First-principles data

According to PBE0-D3(BJ)//ωB97X-D3(BJ), the gas-phase dissociative ionization e⁻ + AlMe(nBu) → Al(nBu)⁺ + CH3 + 2 e⁻ (remark: not checked against measurements) has an Eth (thermochemical, 0 K) of 9.03 eV.